crystal	system	method	remark	log10(net TOF / s⁻¹) at 150 °C, without competing reactions	log10(net TOF / s⁻¹) at 250 °C, without competing reactions	log10(net TOF / s⁻¹) at 350 °C, without competing reactions
OH-terminated amorphous HfO₂ (6.7 OH nm⁻²)	reaction [C6H6N]* + ZrCl4 → Cl* + [C6H6N]ZrCl3 at a full inhibitor layer of aniline (bound by aniline + OH* → C6H6N* + H2O; 4.2 per nm²), 1.19 nm² supercell, gas pressure 10 Pa	transition-state theory on r2SCAN+rVV10	not checked against measurements; one patch of a glass that a learned potential made; with estimated vibrations	-9.3	-7.7	-6.6